Computed values

Compound	Symmetry	System	Method	Remark	Effective defect formation energy in the stoichiometric compound at 300 °C [eV]
titanium disilicide (TiSi₂)	Cmcm	V_Ti-V_Si divacancy	RPBE	the same calculation in r2SCAN missed its lab check on diffusion in compounds	1.81